KCa4AsO3 (P-6m2)
functional: MACE-MPA-0 (machine-learned potential)
polycrystalline shear modulus in the Voigt-Reuss-Hill approximation: 15.92 GPa
polycrystalline Young's modulus (Hill): 42.06 GPa
elastic constant C11: 88.87 GPa
elastic constant C12: 58.67 GPa
elastic constant C13: 15.27 GPa
elastic constant C33: 42.86 GPa

face-centered cubic rhodium metal
functional: PET-MAD-S 1.6 (machine-learned potential)
polycrystalline shear modulus in the Voigt-Reuss-Hill approximation: 147.4 GPa
polycrystalline Young's modulus (Hill): 366.6 GPa
elastic constant C11: 388.3 GPa
elastic constant C12: 163.3 GPa
elastic constant C44: 176.7 GPa
Voigt-Reuss-Hill Poisson ratio ν_VRH: 0.244
measured: shear modulus 153 GPa, Young's modulus 379 GPa (fcc, 293 K), C11 413 GPa (single crystal), C12 194 GPa (single crystal), C44 184 GPa (single crystal), Poisson's ratio 0.27

monoclinic RuPdNi₂Ge₄ (Pm, #6)
functional: MACE-MPA-0 (machine-learned potential)
polycrystalline shear modulus in the Voigt-Reuss-Hill approximation: 48.47 GPa
polycrystalline Young's modulus (Hill): 129.1 GPa
Voigt-Reuss-Hill Poisson ratio ν_VRH: 0.331
isotropic aggregate V_P: 4.728 km/s
speed of sound (shear waves, polycrystal): 2.375 km/s
Debye temperature from elastic constants: 322.5 K

rhombohedral Zr₇NbC₄ (R3m, #160)
functional: SevenNet-l3i5 (machine-learned potential)
polycrystalline shear modulus in the Voigt-Reuss-Hill approximation: 44.69 GPa
polycrystalline Young's modulus (Hill): 119.2 GPa
elastic constant C11: 191.8 GPa
elastic constant C12: 90.68 GPa
elastic constant C13: 78.82 GPa
elastic constant C33: 199.7 GPa

hexagonal Sc₂Ta₂Al₃ (P6/mmm, #191)
functional: PET-OMat-S (machine-learned potential)
polycrystalline shear modulus in the Voigt-Reuss-Hill approximation: 79.31 GPa
polycrystalline Young's modulus (Hill): 191.0 GPa
elastic constant C11: 214.7 GPa
elastic constant C12: 61.45 GPa
elastic constant C13: 37.75 GPa
elastic constant C33: 265.4 GPa

monoclinic AlIn₅P₆ (Cm, #8)
functional: SevenNet-l3i5 (machine-learned potential)
polycrystalline shear modulus in the Voigt-Reuss-Hill approximation: 38.41 GPa
polycrystalline Young's modulus (Hill): 95.69 GPa
Voigt-Reuss-Hill Poisson ratio ν_VRH: 0.246
hardness (Vickers, empirical estimate): 5.800 GPa
isotropic aggregate V_P: 5.165 km/s
speed of sound (shear waves, polycrystal): 3.000 km/s

trigonal Al₃NP₂ (P3m1, #156), in the unit cell of Ga₃NP₂
functional: GGA-PBEsol
polycrystalline shear modulus in the Voigt-Reuss-Hill approximation: 46.59 GPa
polycrystalline Young's modulus (Hill): 120.4 GPa
elastic constant C11: 153.8 GPa
elastic constant C12: 63.68 GPa
elastic constant C13: 55.63 GPa
elastic constant C33: 221.5 GPa

tetragonal Sr₂TiBiO₆ (P4/mmm, #123)
functional: SevenNet-0 (machine-learned potential)
polycrystalline shear modulus in the Voigt-Reuss-Hill approximation: 69.82 GPa
polycrystalline Young's modulus (Hill): 176.5 GPa
elastic constant C11: 250.2 GPa
elastic constant C12: 54.48 GPa
elastic constant C13: 64.34 GPa
elastic constant C33: 255.6 GPa